formula	symmetry	case	measured	theory	remark	result
Y3Pt2HgPb3	I-4m2	treated as non-magnetic	-	DFT-r2SCAN	-	volume per atom 26 A^3/atom
CsRbKAs7	P1	-	-	DFT-r2SCAN	-	formation enthalpy -0.4 eV/atom
NiGe(BO3)2	R-3	-	-	r²SCAN+U	-	ρ_calc 4.82 g/cm³; decomposition energy (negative if stable) -12 meV per atom
titanium dioxide	C2/m	-	TiO2 (phase not stated): density 4.1 g/cm³; TiO2 (rutile, P42/mnm): cohesive energy 6.5805 eV per atom (0 K)	DFT-r2SCAN	-	ρ_calc 3.74 g/cm³; decomposition energy (negative if stable) 64 meV per atom; energy of cohesion 6.72 eV/atom
Hg11Br4Cl2	C2/m	-	-	r²SCAN+D3	-	theoretical VBM–CBM gap 1.4 eV
FeHfF6	P-1	-	-	r²SCAN+U	the magnetic order is undecided	magnetic moment 0.5 μB/atom
TlSb2O6	P-31m	-	-	DFT-r2SCAN	-	ρ_calc 6.79 g/cm³; energy of cohesion 4.07 eV/atom
scandium chromite	R-3	-	-	r²SCAN+rVV10	-	ρ_calc 4.55 g/cm³; decomposition energy (negative if stable) 53 meV per atom; energy of cohesion 6.45 eV/atom
Sr2CoTeO6	P2_1/c	-	-	r²SCAN+rVV10	-	formation enthalpy -2.2 eV/atom
Li2ZnTiO4	C222_1	-	-	DFT-r2SCAN	-	formation enthalpy -2.5 eV/atom
Na5GaO4	P-4m2	-	-	DFT-r2SCAN	-	formation enthalpy -1.7 eV/atom
Na2Ta4W5H11	P2/m	-	-	DFT-r2SCAN	-	volume per atom 11 A^3/atom
TiBeC	P4/nmm	-	-	DFT-r2SCAN	-	magnetic moment 0.0 μB/atom
Sm2MnMoO6	P2_1/c	-	-	r²SCAN+U	-	ρ_calc 7.21 g/cm³; decomposition energy (negative if stable) 14 meV per atom
rhenium trioxide	Pmmm	-	ReO3 (Pm-3m): formation enthalpy -605 kJ/mol, or -1.568 eV/atom (298 K)	DFT-PBEsol	-	formation enthalpy -1.7 eV/atom
PbMg(CO3)2	R-3	-	-	r²SCANh	-	volume per atom 12 A^3/atom
CoPt3O6	Cmmm	element: Co	-	harmonic phonons (r²SCAN+U, with PBEsol+U's Born charges)	-	minimum Γ-point optical phonon frequency using r2SCAN with a Hubbard U correction (imaginary modes negative) 111 cm-1; r2SCAN+U wavenumber of the highest optical mode at Γ excluding the non-analytical term 737 cm-1; r2SCAN+U frequency of the lowest cell-doubling zone-boundary phonon (imaginary modes listed as negative) 51 cm-1; frequency of the most unstable phonon mode from r²SCAN+U (negative, or 0 if all modes are stable) 0 cm-1; highest lattice vibrational frequency from r2SCAN with a Hubbard U correction 776 cm-1; r²SCAN+U mean phonon frequency ⟨ω⟩ 395 cm-1
CsOs2O6	Fd-3m	-	-	DFT-r2SCAN	-	ρ_calc 7.73 g/cm³; decomposition energy (negative if stable) -44 meV per atom; energy of cohesion 5.13 eV/atom; density of states at the Fermi level 0.26 per eV per atom
BeIn2At4	Fddd	-	-	r²SCAN+rVV10	-	formation enthalpy -0.3 eV/atom
AuScSe2	R-3m	-	-	r²SCAN+rVV10	-	volume per atom 26 A^3/atom
LiNi3Fe2O8	R-3m	-	-	r²SCAN+U	-	volume per atom 10 A^3/atom
Mn2GaAl	P4/mmm	-	-	DFT-r2SCAN	-	formation enthalpy -0.3 eV/atom
KCrV3O5	Pm	-	-	r²SCAN+U	-	ρ_calc 4.89 g/cm³; decomposition energy (negative if stable) 83 meV per atom
Mo4CoB3	I4/mcm	-	-	DFT-PBE	-	compression modulus 302 GPa